crystal; case; theory; remark; final-state energy with products adsorbed, relative to reactants at infinite separation [eV]
amorphous HfO2 with 6.7 OH per nm²; "reaction Hf(NMe2)4 → HfC8H24N4(H)* (in which the surface's O-H bond parts, with what it took from the surface in brackets; Hf(NMe2)4 = tetrakis(dimethylamido)hafnium) at a full inhibitor layer of butyl(dimethylamino)dimethylsilane (bound by SiMe2(nBu)(NMe2) + H* → SiC6H15* + C2H7N; 2.5 per nm²), 1.19 nm² cell"; rev-vdW-DF2//r2SCAN+rVV10; "not checked against measurements; a product has no bond to the surface, and might desorb; one patch of a glass that a learned potential made"; 0.01